Simulation summary

When a primary O recoil in Al2O3 (corundum, CN = 4 (Al), 190 atoms, 0 K, one run with E_PKA = 24.8 eV, direction [-0.77 -0.23 1 0.05], 53° off a PKA-to-ligand vector, impact parameter b = 0.6 Å to O 2.5 Å ahead) is calculated with r2SCAN molecular dynamics, the final number of aluminum vacancies (V_Al) is 0.00, the final number of oxygen vacancies (V_O) is 1, the residual misplaced atom count (interstitial, shifted or anti-site) is 2, the like-atom replacement count is 1 and the distance between the initial and final positions of the primary knock-on atom (PKA) is 2.4 Å.